Simulation summary

MEAM (force field) gives body-centered cubic Ni (remark: doubtful: the cell is unstable against strain in DFT) a stiffness matrix element C11 of 91.28 GPa, a stiffness matrix element C12 of 226.8 GPa and a stiffness matrix element C44 of 158.6 GPa.
PBE predicts that Ga₃W (space group I4/mmm, #139) (remark: doubtful: the cell is unstable against strain in DFT) has a stiffness matrix element C11 of 106.4 GPa, a stiffness matrix element C12 of 205.4 GPa, a stiffness matrix element C13 of 92.73 GPa, a stiffness matrix element C33 of 214.2 GPa and a stiffness matrix element C44 of 44.64 GPa.
PBEsol predicts that fluorite HfH₂ (space group Fm3̄m, #225) (remark: doubtful: the cell is unstable against strain in DFT) has a stiffness matrix element C11 of 98.05 GPa, a stiffness matrix element C12 of 189.2 GPa and a stiffness matrix element C44 of -45.35 GPa.
PET-OMat-S (machine-learned potential) gives Ti₂SrSi₂ (space group P4mm, #99) a stiffness matrix element C11 of 80.66 GPa, a stiffness matrix element C12 of 15.89 GPa, a stiffness matrix element C13 of 30.58 GPa, a stiffness matrix element C33 of 67.09 GPa and a stiffness matrix element C44 of -6.96 GPa.